Calculations on Si [Ia3̄] (under 4.5 GPa) with EDIP (force field) (remark: without LO-TO splitting) yield a highest optical phonon frequency at Γ of 547 cm⁻¹. When Si (Fd-3m) at ambient pressure is measured, the highest zone-centre phonon is 520 cm⁻¹ (Raman scattering).